First-principles data

When Mg3La2Zn3 [R3m] is calculated with DFT (PBEsol), the E$_{f}$ is -0.25 eV per atom.
We ran AM05 on orthorhombic HfTa$_{3}$Si$_{2}$ [Fmm2] (remark: doubtful: it includes the strain energy of another functional's geometry) and found that its E$_{f}$ is -0.68 eV per atom.
We ran HSE06 hybrid DFT on Hf6MnAsP [P-6] (remark: doubtful: it includes the strain energy of another functional's geometry) and found that its E$_{f}$ is -0.57 eV per atom.
When monoclinic Ba$_{2}$Sc$_{2}$Au$_{2}$TeSe$_{5}$ [Pm] is calculated with HSE06 hybrid DFT, the E$_{f}$ is -1.52 eV per atom.